Relaxed structures from a DFT study of one Sn atom on free-standing monolayer 1H-MoTe2 with one Te vacancy in the upper face

They can include metastable forms and reference structures, such as a clean host or a free molecule. Learned potentials proposed many of the starting structures, and made any amorphous part.

A slab (Mo21SnTe41), relaxed in r2SCAN+rVV10:
63
Lattice="15.928 3.0653 0 -10.6187 12.2614 0 0 0 18" pbc="T T F"
Te -0.002 0 6.972
Te -1.777 3.061 7.063
Te 1.775 3.057 7.068
Te 5.313 3.066 7.11
Te 8.85 3.069 7.106
Te 12.39 3.076 7.068
Te -3.542 6.131 7.101
Te -0.002 6.131 7.104
Te 3.539 6.128 7.105
Te 7.077 6.132 7.111
Te 10.614 6.136 7.11
Te -5.312 9.198 7.106
Te -1.772 9.197 7.097
Te 1.769 9.197 7.102
Te 5.305 9.193 7.111
Te 8.843 9.198 7.106
Te -7.082 12.269 7.065
Te -3.541 12.263 7.103
Te 0 12.263 7.106
Te 3.545 12.26 7.065
Te 7.068 12.261 7.069
Mo 1.699 0.976 8.819
Mo 14.23 4.05 8.818
Mo 5.303 13.366 8.82
Mo -3.526 4.079 8.889
Mo -0.003 4.055 8.871
Mo 3.527 4.074 8.892
Mo 7.085 4.09 8.907
Mo 10.636 4.085 8.892
Mo -5.313 7.148 8.9
Mo 5.305 7.146 8.907
Mo -1.776 7.155 8.897
Mo 1.773 7.154 8.899
Mo 8.842 7.159 8.907
Mo -7.108 10.237 8.874
Mo -3.537 10.221 8.898
Mo -0.001 10.214 8.897
Mo 3.538 10.237 8.891
Mo 7.071 10.236 8.894
Mo -5.327 13.276 8.891
Mo -1.774 13.289 8.899
Mo 1.797 13.3 8.873
Te -1.738 3.005 10.665
Te 1.734 3 10.663
Te 5.301 3.058 10.69
Te 8.866 3.067 10.697
Te 12.461 3.07 10.664
Te -3.536 6.121 10.692
Te -0.003 6.107 10.675
Te 3.529 6.115 10.697
Te 7.077 6.132 10.707
Te 10.628 6.13 10.689
Te -5.331 9.209 10.676
Te -1.771 9.196 10.697
Te 1.774 9.205 10.693
Te 5.303 9.207 10.69
Te 8.838 9.213 10.698
Te -7.15 12.264 10.668
Te -3.552 12.263 10.693
Te 0.02 12.273 10.676
Te 3.574 12.321 10.668
Te 7.037 12.325 10.665
Sn -0.002 0.001 11.028

A slab (Mo21SnTe41), relaxed in r2SCAN+rVV10:
63
Lattice="15.928 3.0653 0 -10.6187 12.2614 0 0 0 18" pbc="T T F"
Te 5.337 15.283 5.94
Te 1.792 3.062 6.146
Te 3.528 12.217 6.095
Te 7.049 12.242 6.144
Te -7.075 12.25 6.129
Te -1.781 2.998 6.201
Te 5.322 3.068 6.202
Te 8.871 3.065 6.212
Te 12.425 3.067 6.156
Te -3.55 6.099 6.193
Te -0.006 6.126 6.157
Te 3.551 6.113 6.198
Te 7.085 6.122 6.22
Te 10.621 6.125 6.211
Te -5.313 9.167 6.166
Te -1.786 9.176 6.183
Te 1.768 9.174 6.177
Te 5.309 9.171 6.185
Te 8.845 9.178 6.204
Te -0.018 12.241 6.164
Te -3.552 12.255 6.189
Mo 1.659 0.952 7.823
Mo 5.211 13.369 7.829
Mo 14.338 3.904 7.883
Mo 0.002 4.086 7.936
Mo -7.094 10.206 7.932
Mo 1.791 13.263 7.922
Mo 5.283 1.021 7.973
Mo 3.547 4.077 7.996
Mo 7.092 4.077 8.01
Mo 10.673 4.083 7.992
Mo -5.309 7.143 7.992
Mo -1.774 7.122 7.975
Mo 1.764 7.129 7.974
Mo 5.302 7.145 8.005
Mo 8.854 7.143 8.015
Mo 12.378 7.138 8.004
Mo -3.562 10.201 7.974
Mo -0.003 10.201 7.967
Mo 3.542 10.222 7.958
Mo 7.057 10.212 7.972
Mo -1.767 13.264 7.982
Te -1.701 2.901 9.678
Te 1.711 2.925 9.685
Te 12.534 3.011 9.733
Te -7.209 12.244 9.699
Te 0.028 12.253 9.749
Te 3.574 12.334 9.733
Te 6.97 12.364 9.68
Te 5.315 3.039 9.791
Te 8.895 3.043 9.783
Te -3.539 6.121 9.793
Te -0.004 6.105 9.762
Te 3.526 6.117 9.792
Te 7.076 6.124 9.805
Te 10.626 6.109 9.806
Te -5.35 9.202 9.765
Te -1.779 9.183 9.762
Te 1.777 9.196 9.759
Te 5.296 9.215 9.78
Te 8.828 9.219 9.788
Te -3.565 12.248 9.768
Sn -0.008 3.128 12.06

A slab (Mo21SnTe41), relaxed in r2SCAN+rVV10:
63
Lattice="15.928 3.0653 0 -10.6187 12.2614 0 0 0 18" pbc="T T F"
Sn 1.763 1.02 6.218
Te -1.831 3.124 8.032
Te 1.759 3.253 8.039
Te -6.926 12.16 8.039
Te 7.099 12.174 8.034
Te 5.35 3.09 8.115
Te 12.336 3.073 8.113
Te -0.034 6.194 8.146
Te -5.278 9.141 8.149
Te 3.518 12.211 8.108
Te 5.169 15.245 8.056
Te 8.852 3.072 8.177
Te -3.546 6.137 8.162
Te 7.086 6.136 8.189
Te 10.606 6.134 8.185
Te 3.565 6.17 8.165
Te -1.774 9.216 8.166
Te 1.76 9.197 8.168
Te 5.306 9.185 8.179
Te 8.854 9.17 8.178
Te -3.496 12.271 8.156
Te 0.003 12.261 8.167
Mo 1.76 1.018 9.638
Mo 14.162 4.17 9.794
Mo 5.38 13.24 9.793
Mo 5.305 1.052 9.903
Mo -3.512 4.087 9.942
Mo -0.072 4.088 9.874
Mo 3.561 4.069 9.904
Mo -7.119 10.159 9.875
Mo 7.085 10.236 9.944
Mo 1.793 13.295 9.928
Mo 7.074 4.08 9.968
Mo 10.625 4.084 9.963
Mo -5.306 7.13 9.968
Mo 1.764 7.148 9.954
Mo -1.791 7.174 9.962
Mo 5.316 7.151 9.982
Mo 8.846 7.151 9.987
Mo -3.553 10.231 9.951
Mo -0.004 10.22 9.969
Mo 3.531 10.221 9.956
Mo -1.763 13.291 9.969
Te 1.694 2.924 11.575
Te -7.241 12.269 11.577
Te -1.721 2.997 11.715
Te 5.272 3.043 11.738
Te 12.517 3.091 11.689
Te -0.015 6.097 11.721
Te 3.523 6.087 11.74
Te -5.351 9.21 11.722
Te -3.58 12.282 11.737
Te 0.032 12.281 11.747
Te 7.041 12.334 11.714
Te 3.622 12.352 11.688
Te 8.863 3.068 11.77
Te -3.533 6.114 11.763
Te 7.077 6.118 11.782
Te 10.65 6.128 11.757
Te -1.786 9.213 11.762
Te 1.773 9.198 11.759
Te 5.311 9.219 11.754
Te 8.834 9.211 11.769

A slab (Mo21SnTe41), relaxed in r2SCAN+rVV10:
63
Lattice="15.928 3.0653 0 -10.6187 12.2614 0 0 0 18" pbc="T T F"
Sn 6.167 13.542 5.994
Te 0.059 0.045 8.18
Te 1.807 3.09 8.335
Te 12.382 3.085 8.347
Te -7.015 12.292 8.315
Te 3.523 12.256 8.319
Te -1.785 3.032 8.374
Te 5.337 3.09 8.407
Te 8.858 3.082 8.413
Te -3.539 6.134 8.413
Te 0.003 6.133 8.393
Te 3.548 6.139 8.405
Te 7.084 6.148 8.433
Te 10.618 6.143 8.408
Te -5.287 9.204 8.384
Te -1.757 9.199 8.401
Te 1.781 9.202 8.416
Te 5.296 9.189 8.397
Te 8.854 9.197 8.402
Te -3.523 12.271 8.409
Te -0.011 12.267 8.392
Te 7.051 12.308 8.467
Mo 1.761 0.993 10.034
Mo 0.006 4.048 10.146
Mo 14.26 3.951 10.069
Mo 1.795 13.3 10.148
Mo 5.142 13.443 10.069
Mo 5.306 1.04 10.185
Mo 3.544 4.086 10.187
Mo 7.097 4.099 10.217
Mo 10.649 4.098 10.191
Mo 1.778 7.145 10.201
Mo 12.397 7.136 10.19
Mo -5.323 7.172 10.198
Mo -1.76 7.156 10.197
Mo 5.293 7.17 10.215
Mo 8.865 7.175 10.216
Mo -3.53 10.216 10.196
Mo 0.006 10.231 10.198
Mo 7.06 10.194 10.182
Mo -7.033 10.298 10.156
Mo 3.562 10.271 10.191
Mo -1.76 13.298 10.202
Te -1.707 2.922 11.913
Te 1.731 2.961 11.922
Te 12.513 3.062 11.943
Te -7.166 12.301 11.945
Te 6.981 12.405 11.853
Te 5.308 3.069 11.996
Te 8.887 3.076 12.003
Te -3.532 6.122 11.984
Te 0.001 6.085 11.971
Te 3.528 6.114 12.005
Te 10.644 6.133 12.003
Te 7.083 6.151 12.006
Te -5.326 9.227 11.985
Te -1.759 9.199 11.996
Te 1.791 9.216 11.98
Te 5.303 9.232 12.004
Te 8.835 9.235 12.004
Te -3.547 12.27 11.986
Te 0.033 12.289 11.976
Te 3.567 12.381 11.986

A slab (Mo21SnTe41), relaxed in r2SCAN+rVV10:
63
Lattice="15.928 3.0653 0 -10.6187 12.2614 0 0 0 18" pbc="T T F"
Sn 4.563 13.639 5.992
Te -0.019 0.026 8.255
Te -1.807 3.066 8.344
Te 1.78 3.103 8.308
Te 12.359 3.114 8.332
Te -7.063 12.273 8.335
Te 3.483 12.256 8.343
Te 7.084 12.258 8.34
Te 5.307 3.084 8.402
Te 8.831 3.088 8.408
Te -3.558 6.137 8.398
Te -0.022 6.137 8.383
Te 3.533 6.141 8.394
Te 7.071 6.145 8.414
Te 10.595 6.153 8.413
Te -5.309 9.2 8.39
Te -1.784 9.206 8.394
Te 1.746 9.184 8.378
Te 5.309 9.186 8.385
Te 8.833 9.208 8.411
Te -3.553 12.273 8.387
Te -0.04 12.281 8.385
Mo 1.708 1.048 10.031
Mo 5.263 13.345 10.042
Mo -0.014 4.05 10.135
Mo 14.206 4.041 10.074
Mo 1.758 13.347 10.137
Mo 5.289 1.028 10.173
Mo -3.538 4.084 10.187
Mo 3.503 4.086 10.173
Mo 7.067 4.107 10.207
Mo 10.627 4.098 10.189
Mo -5.319 7.164 10.198
Mo -1.786 7.156 10.187
Mo 1.755 7.155 10.181
Mo 5.292 7.162 10.2
Mo 8.831 7.172 10.214
Mo -7.102 10.235 10.153
Mo -3.55 10.236 10.189
Mo 0.001 10.231 10.177
Mo 3.531 10.22 10.157
Mo 7.045 10.248 10.182
Mo -1.797 13.297 10.192
Te -1.724 2.97 11.933
Te 1.703 2.978 11.933
Te 12.487 3.083 11.946
Te -7.206 12.293 11.907
Te 3.558 12.356 11.912
Te 6.985 12.377 11.917
Te 5.274 3.065 11.977
Te 8.855 3.078 11.993
Te -3.543 6.126 11.989
Te -0.014 6.093 11.954
Te 3.508 6.12 11.983
Te 7.059 6.147 12.008
Te 10.623 6.138 11.993
Te -5.343 9.227 11.973
Te -1.774 9.208 11.977
Te 1.771 9.213 11.97
Te 5.282 9.229 11.981
Te 8.817 9.239 11.993
Te -3.574 12.276 11.989
Te 0.011 12.295 11.955

A slab (Mo21SnTe41), relaxed in r2SCAN+rVV10:
63
Lattice="15.928 3.0653 0 -10.6187 12.2614 0 0 0 18" pbc="T T F"
Sn -1.099 1.495 5.992
Te 0.031 0.005 8.249
Te -1.748 3.118 8.346
Te 1.825 3.067 8.333
Te 12.38 3.064 8.339
Te 3.541 12.243 8.336
Te 7.104 12.235 8.308
Te -7.063 12.295 8.345
Te 5.338 3.076 8.412
Te 8.865 3.074 8.411
Te 3.566 6.136 8.409
Te 7.093 6.132 8.414
Te 10.607 6.138 8.384
Te -3.54 6.159 8.378
Te 0.035 6.157 8.384
Te -5.295 9.213 8.381
Te -1.757 9.204 8.395
Te 1.784 9.203 8.387
Te 5.324 9.19 8.401
Te 8.859 9.197 8.395
Te -3.527 12.276 8.398
Te 0 12.26 8.388
Mo 14.234 4.095 10.04
Mo 5.363 13.329 10.031
Mo 1.701 1.002 10.073
Mo 0.06 4.068 10.137
Mo -7.106 10.249 10.133
Mo 5.304 1.024 10.186
Mo -3.537 4.095 10.157
Mo 3.544 4.075 10.189
Mo 7.102 4.094 10.213
Mo 10.66 4.103 10.181
Mo -1.761 7.145 10.177
Mo -5.301 7.166 10.181
Mo 1.792 7.17 10.192
Mo 5.33 7.154 10.207
Mo 8.864 7.163 10.2
Mo -3.531 10.231 10.186
Mo 0.019 10.22 10.189
Mo 3.554 10.232 10.173
Mo 7.093 10.251 10.173
Mo -1.756 13.286 10.198
Mo 1.793 13.295 10.152
Te -1.699 3.002 11.909
Te 1.734 2.971 11.945
Te 12.534 3.09 11.916
Te -7.188 12.27 11.932
Te 3.629 12.358 11.905
Te 7.035 12.364 11.932
Te 5.312 3.059 11.993
Te 8.9 3.072 11.992
Te -3.528 6.123 11.97
Te 0.021 6.106 11.956
Te 3.545 6.12 11.992
Te 7.101 6.141 12.008
Te 10.658 6.139 11.981
Te -5.337 9.228 11.954
Te -1.76 9.195 11.976
Te 1.798 9.22 11.988
Te 5.325 9.228 11.978
Te 8.853 9.23 11.982
Te -3.544 12.268 11.988
Te 0.042 12.276 11.973

A slab (Mo21SnTe41), relaxed in r2SCAN+rVV10:
63
Lattice="15.928 3.0653 0 -10.6187 12.2614 0 0 0 18" pbc="T T F"
Te 0.008 0.288 6.918
Te -1.804 3.147 7.203
Te 1.832 3.172 7.212
Te 12.384 3.083 7.315
Te -3.514 6.155 7.342
Te -0.006 6.15 7.338
Te 8.983 9.148 7.292
Te -1.821 9.223 7.342
Te 1.631 9.158 7.272
Te -7.076 12.308 7.318
Te 5.323 3.134 7.367
Te 8.849 3.097 7.373
Te 10.64 6.143 7.365
Te 3.572 6.224 7.351
Te 7.088 6.202 7.384
Te -5.291 9.188 7.363
Te -3.584 12.299 7.357
Te -0.079 12.254 7.359
Te 3.41 12.254 7.396
Te 7.192 12.257 7.396
Te 5.314 9.368 7.514
Mo 1.716 1.193 8.982
Mo 0.004 4.023 9.05
Mo 14.221 4.245 8.976
Mo 5.269 1.083 9.143
Mo -3.485 4.108 9.134
Mo 10.658 4.108 9.145
Mo 3.52 4.168 9.13
Mo -1.778 7.182 9.139
Mo 1.762 7.177 9.142
Mo 7.098 4.152 9.166
Mo -5.266 7.122 9.174
Mo 5.313 7.204 9.185
Mo 8.891 7.183 9.176
Mo 3.169 10.134 9.195
Mo 7.443 10.145 9.208
Mo -3.56 10.242 9.157
Mo -0.057 10.185 9.16
Mo -6.983 10.292 9.16
Mo -1.824 13.297 9.159
Mo 1.637 13.333 9.151
Mo 5.303 11.665 9.257
Sn 5.329 14.376 9.422
Te -1.69 3.027 10.908
Te 1.733 3.067 10.897
Te 5.293 3.129 10.932
Te 8.873 3.095 10.945
Te 12.525 3.129 10.874
Te -0.008 6.065 10.879
Te 10.681 6.128 10.943
Te 5.302 9.335 10.911
Te -7.209 12.362 10.885
Te -3.477 6.123 10.958
Te 3.532 6.179 10.957
Te 7.093 6.182 10.97
Te -5.275 9.204 10.969
Te -1.823 9.204 10.961
Te 3.302 12.203 11.026
Te 7.291 12.214 11.043
Te -3.609 12.303 10.951
Te -0.087 12.263 10.957
Te 1.594 9.106 11.058
Te 9.019 9.121 11.082

A slab (Mo21SnTe41), relaxed in r2SCAN+rVV10:
63
Lattice="15.928 3.0653 0 -10.6187 12.2614 0 0 0 18" pbc="T T F"
Te -1.765 3.052 7.107
Te 1.787 3.086 7.109
Te 12.331 3.062 7.142
Te 1.663 9.182 7.108
Te 8.964 9.179 7.112
Te -7.042 12.277 7.15
Te 5.288 3.116 7.232
Te 8.805 3.097 7.187
Te -3.497 6.132 7.165
Te 0.009 6.101 7.233
Te 10.64 6.133 7.234
Te 3.56 6.224 7.184
Te 7.065 6.222 7.198
Te -5.25 9.18 7.2
Te -1.791 9.204 7.179
Te -3.56 12.283 7.181
Te -0.085 12.256 7.207
Te 3.423 12.356 7.222
Te 7.195 12.359 7.216
Te 5.315 9.441 7.347
Sn 5.31 15.252 7.275
Mo 1.975 1.159 8.967
Mo 0.007 3.974 8.962
Mo -3.456 4.118 8.978
Mo 10.591 4.05 8.995
Mo 3.475 4.173 8.979
Mo 7.079 4.168 8.992
Mo 13.941 4.194 8.964
Mo -5.255 7.107 8.997
Mo -1.787 7.172 8.982
Mo 1.786 7.208 8.984
Mo 5.307 7.246 9.001
Mo 8.858 7.213 8.992
Mo -3.519 10.241 8.995
Mo -0.038 10.182 8.999
Mo 3.19 10.216 9.023
Mo 7.435 10.226 9.025
Mo -6.927 10.282 9.015
Mo -5.306 13.282 8.995
Mo -1.835 13.314 8.997
Mo 1.604 13.345 9.014
Mo 5.312 11.798 9.072
Te 5.31 15.054 10.177
Te 5.278 3.121 10.747
Te 0.007 6.079 10.718
Te 10.654 6.138 10.743
Te 5.313 9.406 10.704
Te -1.749 3.05 10.824
Te 1.773 3.088 10.824
Te 8.804 3.1 10.802
Te 12.337 3.081 10.839
Te -3.483 6.119 10.805
Te 3.548 6.207 10.79
Te 7.071 6.215 10.79
Te -5.229 9.171 10.804
Te -1.793 9.189 10.805
Te -0.104 12.248 10.8
Te -7.046 12.294 10.835
Te -3.563 12.284 10.81
Te 1.638 9.144 10.891
Te 8.992 9.151 10.893
Te 3.327 12.264 10.869
Te 7.289 12.267 10.877

A slab (Mo21SnTe41), relaxed in r2SCAN+rVV10:
63
Lattice="15.928 3.0653 0 -10.6187 12.2614 0 0 0 18" pbc="T T F"
Te 1.869 3.432 6.832
Te 12.25 2.954 6.918
Te -0.027 6.401 6.94
Te -1.62 3.051 7.011
Te 5.174 15.046 6.972
Te 8.815 3.028 7.14
Te -3.523 6.128 7.086
Te 7.11 6.09 7.135
Te 10.679 6.08 7.091
Te 3.582 6.266 7.072
Te 8.907 9.14 7.137
Te 5.35 9.208 7.148
Te 1.751 9.266 7.083
Te -0.059 12.248 7.14
Te 3.512 12.177 7.061
Te 7.18 12.166 7.143
Te 5.304 3.003 7.185
Te -1.867 9.274 7.151
Te -3.686 12.285 7.238
Te -5.401 9.258 7.254
Te -7.515 12.527 7.676
Mo 0.517 1.882 8.557
Mo 14.008 3.868 8.67
Mo 0.129 4.474 8.74
Mo -3.428 4.041 8.828
Mo 10.668 4.022 8.879
Mo 3.611 4.242 8.862
Mo -5.259 7.096 8.938
Mo 8.914 7.088 8.913
Mo -1.771 7.184 8.885
Mo 1.747 7.239 8.864
Mo 5.343 7.162 8.916
Mo -0.019 10.207 8.923
Mo 3.506 10.209 8.917
Mo 5.341 12.964 8.904
Mo 1.791 13.274 8.871
Mo 7.088 4.068 8.957
Mo -3.597 10.245 9.013
Mo 7.153 10.153 8.954
Mo -1.803 13.273 8.961
Mo 5.265 1.043 9.132
Mo -7.188 10.147 9.123
Sn -9.525 12.026 10.085
Te -1.481 2.897 10.432
Te 1.821 3.182 10.539
Te 12.474 3.023 10.686
Te 8.895 3.069 10.726
Te -3.454 6.031 10.682
Te 7.123 6.13 10.72
Te 10.755 6.076 10.652
Te 0.012 6.242 10.719
Te 3.525 6.225 10.691
Te 8.93 9.102 10.732
Te -1.784 9.191 10.733
Te 1.757 9.216 10.721
Te 5.307 9.172 10.712
Te 3.518 12.233 10.729
Te 0.027 12.261 10.697
Te 5.279 3.167 10.773
Te -5.307 9.097 10.797
Te -3.51 12.264 10.839
Te 7.059 12.053 10.863
Te -6.921 12.122 11.168
